Simulation summary

LaAgW2O8 (P-1) by HSE06 => electronic permittivity 4.21, refractive index 2.05, birefringence 0.153, reflectance below the gap 0.119, electronic polarisability 20.5 Å³ per formula unit
orthorhombic Nd2TiO5 by HSE06 => electronic permittivity 3.90, refractive index 1.98, birefringence 0.021, reflectance below the gap 0.108, electronic polarisability 13.9 Å³ per formula unit
Sr3YIrO6 (R-3c) by HSE06 => electronic permittivity 4.12, refractive index 2.03, birefringence 0.171, reflectance below the gap 0.116, electronic polarisability 19.2 Å³ per formula unit
Ba2ZnTeO6 (Fm-3m) by HSE06 => electronic permittivity 4.01, refractive index 2.00, birefringence 0.000, reflectance below the gap 0.111, electronic polarisability 16.2 Å³ per formula unit
Ta2O5 (Cm) by r²SCAN => electronic permittivity 4.83, ionic permittivity 23.8, refractive index 2.20, birefringence 0.197, reflectance below the gap 0.140, electronic polarisability 12.0 Å³ per formula unit; vs measured: Ta2O5 (phase not stated): electronic permittivity = 4.84 (refractive index squared), refractive index = 2.27 (at 488 nm)
Tl3AsO4 (P63) by HSE06 => electronic permittivity 4.08, refractive index 2.02, birefringence 0.045, reflectance below the gap 0.114, electronic polarisability 20.8 Å³ per formula unit
Sr2SnIrO6 (P2_1/c) by HSE06 => electronic permittivity 5.06, refractive index 2.25, birefringence 0.066, reflectance below the gap 0.148, electronic polarisability 17.6 Å³ per formula unit
low-temperature Mg2NiH4 by HSE06 => electronic permittivity 6.37, refractive index 2.52, birefringence 0.016, reflectance below the gap 0.187, electronic polarisability 10.2 Å³ per formula unit
MgZn2N2 (P-3m1) by r²SCAN => electronic permittivity 7.22, ionic permittivity 24.3, refractive index 2.69, birefringence 0.109, reflectance below the gap 0.209, electronic polarisability 8.75 Å³ per formula unit
alpha-Bi2Ti4O11 by r²SCAN => electronic permittivity 6.02, ionic permittivity 50.1, refractive index 2.45, birefringence 0.133, reflectance below the gap 0.177, electronic polarisability 31.2 Å³ per formula unit
BaSr5S6 (C2/m) by r²SCAN and r²SCAN+rVV10 => electronic permittivity 4.33, ionic permittivity 6.43, refractive index 2.08, birefringence 0.002, reflectance below the gap 0.123, electronic polarisability 42.4 Å³ per formula unit
BaAs2P (C2/m) by r²SCAN and r²SCAN+rVV10 => electronic permittivity 10.0, ionic permittivity 4.61, refractive index 3.17, birefringence 0.223, reflectance below the gap 0.270, electronic polarisability 19.1 Å³ per formula unit